NbTa2B4 (#1) was studied in HSE06, where its formation energy equals -0.90 eV/atom.
The (11-20) surface of Cd2Th (#191) (film 5.0 angstroms in thickness) was studied in HSE06, where its calculated band gap equals 0.00 eV.
A neutral Cs vacancy in CsRbMg2Sb2 (P4mm) (24-atom cell) was studied in HSE06, where its calculated widest gap near the Fermi level equals 1.558 eV and its calculated gap between filled and empty levels equals 0.000 eV.
Ni5V (#12) was studied in SevenNet-l3i5 (machine-learned potential) (remark: without LO-TO splitting), where its highest zone-center phonon frequency equals 285 cm-1.
The (100) surface of FeHf4 (#87) (film 7.7 angstroms in thickness) was studied in MGGAC, where its density of states within about 0.2 eV of the Fermi level equals 0.857 states/eV per atom, its spin polarisation near the Fermi level equals 17.73 % and its largest spin moment on one atom equals 1.357 μB.
The (001) surface of PtNi2 (Cmcm) (9.2 Å film) was studied in PET-OMat-S (machine-learned potential), where its surface energy equals 2.19 J/m2.
A substitutional indium impurity at the tin site in SnFe2ScO6 (#146) (1 out of 4) was studied in PBEsol, where its substitution energy equals -0.27 eV.
Ba substituting for Sr (4-fold site) in Sr3Mg2 (P4/mbm) (1 in 18) was studied in r²SCAN (remark: doubtful: the k-mesh, or the interpolation on it, may be too coarse), where its lattice constant a equals 9.229 Å, its lattice constant c equals 5.048 Å and its mean distance from the doped site to its 4 nearest neighbours equals 3.717 Å.
Within TASK, a substitutional rhodium impurity at the palladium site in PdCa2H4 (#139) (1 out of 5) is found to have a net spin moment of the cell of 1 μB and a largest spin moment on one atom of 0.516 μB.
Within PET-OMat-S (machine-learned potential), a substitutional chlorine impurity at the selenium site (site 1 of 3) in Zn6Hg2S5Se3 (#160) (1 out of 9) is found to have a substitution energy of 0.05 eV.
Within PBEsol, NiSn4 (P4/nbm) is found to have a volume of 22.2 Å³/atom.
Within HSE06, the (100) surface of RuWV4 (#65) (film 6.3 angstroms in thickness) is found to have a work function of 4.80 eV.
Within r²SCAN+SOC, the (001) surface of Ta2AlO6 (P42/mnm) (13.4 Å film) (remark: doubtful: it includes the strain energy of another functional's geometry) is found to have a surface energy of 1.99 J/m2.
As substituting for O (site 1 of 4) in CuZnP2O7 (C2) (1 in 28) was studied in PBEsol, where its substitution energy equals 4.66 eV.
Within r²SCAN+rVV10, a neutral chlorine-site vacancy in PdK2F3Cl (#38) (28-atom supercell) is found to have a net spin moment of the cell of 1 μB and a largest spin moment on one atom of 0.667 μB.
Within r²SCAN, a substitutional beryllium impurity at the silicon site in B20 cobalt monosilicide (with 25% beryllium) is found to have a lattice constant a of 4.348 Å, a mean distance from the doped site to its 13 nearest neighbours of 2.486 Å and a change in volume per atom of -2.391 %.
Within HSE06, the (100) surface of ZnLaCa (#107) (film 9.0 angstroms in thickness) is found to have a calculated band gap of 0.00 eV.
Within PBEsol, AuY2P2O (#12) is found to have a density of states within about 0.4 eV of the Fermi level of 0.113 states/eV per atom.
AuHf4C2P (#187) was studied in HSE06 (remark: doubtful: it includes the strain energy of another functional's geometry), where its formation energy equals -0.99 eV/atom.
A neutral hydrogen-site vacancy in γ-vanadium dihydride (#225) (24-atom cell, V-rich growth conditions) was studied in r²SCAN, where its formation energy equals 0.05 eV.
Within LDA, the (10-10) surface of Mg2K2Si2O7 (#162) (film 8.8 angstroms in thickness) is found to have an ionization energy of 4.09 eV.
Within r²SCAN, the (110) surface of Ga4Ir5Nb (#123) (film 6.2 angstroms in thickness) is found to have a surface energy of 1.96 J/m2.
B4P2AsSb (#8) was studied in PBEsol, where its bulk modulus equals 143 GPa.
A neutral osmium-site vacancy in OsCs2Cl4Br2 (#139) (36-atom supercell) was studied in PBEsol, where its density of states within about 0.4 eV of the Fermi level equals 0.772 states/eV per atom, its spin polarisation near the Fermi level equals -5.04 %, its net spin moment of the cell equals 8.035 μB and its largest spin moment on one atom equals 1.740 μB.
Within r²SCAN+D3(BJ), VKS2O8 (#148) is found to have a largest spin moment on one atom of 1.672 μB.
Within HSE06, TaCs2BrCl3I2 (#42) (remark: doubtful: a missing or small moment may come from starting with too little spin, or none) is found to have a density of states within about 0.4 eV of the Fermi level of 0.349 states/eV per atom.
A neutral carbon-site vacancy (next to 2 Nb) in Nb2Y2C3 (#2) (35-atom supercell) was studied in PBEsol, where its density of states within about 0.4 eV of the Fermi level equals 0.571 states/eV per atom.
The (001) surface of AgSr2 (#12) (film 22.5 angstroms in thickness) was studied in HSE06, where its work function equals 2.56 eV.
Cu2CoSiO5 (C2/m) was studied in r²SCAN, where its mean distance from Si to its 4 nearest neighbours equals 1.639 Å.
Within r²SCAN, a substitutional iron impurity at the cobalt site in CoIr2Nb (#123) (1 out of 8) is found to have a density of states within about 0.4 eV of the Fermi level of 0.552 states/eV per atom.
Within HSE06, a neutral magnesium-on-gallium antisite defect (9-fold site) in Ga4Mg6Ba (#187) (33-atom supercell) is found to have a density of states within about 0.4 eV of the Fermi level of 0.288 states/eV per atom.
The (100) surface of calcium orthostannate (#55) (film 8.6 angstroms in thickness) was studied in r²SCAN, where its electron affinity equals 3.67 eV.